Simulation summary

Q: What does TPSS give for rhombohedral CaAg2Au3 intermetallic in R3m, rhombohedral (remark: doubtful: it includes the strain energy of another functional's geometry)?
A: The energy of mixing from CaAu5 and CaAg5 in the F-43m structure is -47.02 meV/atom.